Simulation summary

cation-terminated In0.5Ga0.5As(001) capped with Al2O3, O atom (bonded to 3 Al at 1.78 to 1.87 Å; 2.9 Å from the defect's centre; 2.3 Å into the amorphous Al2O3 from the interface) at a Ga dangling bond (backed by two As and one O) with added OH (charge 0; 0.2 Å into the amorphous Al2O3 from the interface) in a stack
functional: HSE06 ΔSCF
remark: atoms' shifts narrowly missed their lab check; one small model of the interface; the alloy is an ordered stand-in
core-level O 1s binding-energy shift (relative to the mean line inside the amorphous Al2O3 without the defect): -0.06 eV